1. amorphous InGaZnO4 with a low mass density of 5.24 g cm⁻³, O atom (bonded to 1 In and 2 Ga at 1.85 to 2.30 Å), pristine, quenched model 8: r²SCAN with semicore states (remark: such values missed their lab check; a learned potential made the glass) NQCC C_Q for ¹⁷O 5.38 MHz